{"compound": "C", "space_group": "Fd-3m", "system": "defect pair of sulfur on a lattice site and sulfur on a lattice site (S_C–S_C), charge +1, spin 1/2, about C2h symmetry, nucleus: S with 3 C at 1.67 to 1.73 Å and 1 S at 1.70 Å, part of the defect and with the most spin, mean of 2 alike", "method": "HSE06", "remark": "the isotropic part lacks core polarization", "³³S HFC tensor principal component (smallest in magnitude) [MHz]": 4.25, "³³S A-tensor eigenvalue with the middle absolute value [MHz]": -16.3, "largest-magnitude principal value of the ³³S hyperfine tensor [MHz]": -22.8}